First-principles data

DFT (PBEsol) gives CaLaSi2 (001) in Cmcm (thickness t = 16.4 Å) a γ_surf of 1.11 J/m². r2SCAN meta-GGA gives the (001) surface of Np in Pnma (8.3 Å film) a γ_surf of 2.47 J/m².